DFT results

At the r2SCAN level, a Zn atom (with a share of the trapped electrons; neighbours O at 2.02, 2.04 and 2.05 Å; nearest metal In at 2.52 Å; 3.48 Å from the defect) at interstitial H (charge -1; as a hydroxyl; nearest metals Zn at 2.6 Å, Ga at 2.7 Å, In at 2.7 Å, Zn at 2.8 Å and Ga at 2.8 Å) in amorphous InGaZnO4 (remark: not checked against measurements; a learned potential made the glass; metals trap two of the electrons, and in HSE06 such forms are almost never as stable as charge +1; without the cell's charged background, about 0.2 eV higher per unit of positive charge; with the core hole its sign may differ) shows a Zn 1s XPS binding energy shift (initial-state approximation) referenced to the mean of all Zn sites in the defect-free film of 0.96 eV and an initial-state contribution to the Zn 1s binding energy shift, referenced to the same atom with no defect present of 0.52 eV.